Compound  Symmetry  System  Theory  Remark  Result
hexagonal ZnTe  P63mc, no. 186  neutral vacant Te site (Va_Te) (site 2 of 2), supercell of 32 atoms, under tellurium-rich conditions  DFT (PBEsol)  -  formation energy E_f 3.12 eV
PdNiSi2  Pmm2  (110) surface, 4.6 Å film  DFT (PBEsol)  -  surface energy 1.06 J/m^2
rhombohedral Pb2SSe  R-3m, no. 166  (11-20)-oriented surface, d_slab = 6.4 Å  DFT (PBEsol)  -  work function φ 4.27 eV
hexagonal SiO2  P6322, no. 182  neutral vacant O site (Va_O) (site 1 of 2), supercell of 36 atoms, under oxygen-rich conditions  revPBE+D3  doubtful: it includes the strain energy of another functional's geometry  formation energy E_f 4.65 eV